DFT results

r²SCAN gives NdUO4 (I41/amd, No. 141) a density of 9.19 g/cm³ and an energy above competing phases of 57 meV/atom.
r²SCAN+rVV10 predicts that TlCoO2(OH)2 (Pc) has a density of 7.04 g/cm³, an energy above competing phases of 66 meV/atom and a cohesive energy of 3.97 eV/atom.
r²SCAN+U gives Co2VF6 (P42/mnm, No. 136) a density of 4.37 g/cm³ and an energy above competing phases of 24 meV/atom.
r²SCAN predicts that Th3PaC4 (Cm) has a density of 10.31 g/cm³, an energy above competing phases of 144 meV/atom, a cohesive energy of 7.15 eV/atom and a states at Fermi level of 0.61 per eV per atom.